DFT results

We ran PBEsol on Pb5Si7 (No. 156) and found that its average DOS within approximately ±0.4 eV of the Fermi level is 0.303 states/eV per atom. When A15 iron is calculated with PBEsol, the average DOS within approximately ±0.4 eV of the Fermi level is 1.341 states/eV per atom, the spin polarization near E_F is 41.85 %, the highest phonon frequency at q = 0 for the cell used in the calculation is 370.7 cm-1 and the maximum spin magnetic moment on a single atom is 2.131 μ_B. In the lab, Fe (γ, Fm-3m) shows an ordered moment of 0.7 μB (for Fe, neutron diffraction). We ran rVV10 on CoNi2MgC (P4/mmm) and found that its average DOS within approximately ±0.4 eV of the Fermi level is 0.691 states/eV per atom. When In2CuGa3O6 (C2/m) (+3% biaxial strain in the (001) plane, other dimensions held) is calculated with LDA, the average DOS within approximately ±0.4 eV of the Fermi level is 0.216 states/eV per atom. When HfV2N3 (No. 187) is calculated with MS2, the average DOS within approximately ±0.4 eV of the Fermi level is 0.367 states/eV per atom. When Zr2ZnAgIn2 (No. 187) is calculated with HSE06, the average DOS within approximately ±0.4 eV of the Fermi level is 0.419 states/eV per atom. We ran PBEsol+D3(BJ) on CdCu2O3 (No. 59) and found that its average DOS within approximately ±0.4 eV of the Fermi level is 0.292 states/eV per atom. When β-diniobium carbide is calculated with mBEEF, the average DOS within approximately ±0.4 eV of the Fermi level is 0.451 states/eV per atom.